{"compound": "bixbyite In2O3", "space_group": "Ia-3", "system": "F on O's site next to Mg on In's site, charge +1, spin 1/2, on the In site with 6 O at a mean 2.18 Å, about C1 symmetry, nucleus: In with 6 O at 2.13 to 2.30 Å, 4.83 Å from the atom with the most spin", "method": "r²SCAN on HSE06 geometries", "quadrupole coupling eQVzz/h of ¹¹⁵In [MHz]": -95.6, "net spin on the atom (in its Voronoi cell) [electrons]": 0.000}
{"compound": "InGaZnO4", "space_group": "P2/m", "system": "vacancy of Zn, Ga and Zn ordered in rows, charge -1, spin 1/2, about Cs symmetry, nucleus: In with 6 O at 2.13 to 2.21 Å, 2.2 Å from the atom with the most spin", "method": "hybrid DFT (HSE06)", "remark": "this charge is never the stable one", "quadrupole coupling eQVzz/h of ¹¹⁵In [MHz]": 147, "field-gradient asymmetry η": 0.31, "net spin on the atom (in its Voronoi cell) [electrons]": -0.006, "net s spin on the atom (in its PAW sphere) [electrons]": -0.005, "net p spin on the atom (in its PAW sphere) [electrons]": -0.006, "net d spin on the atom (in its PAW sphere) [electrons]": 0.002}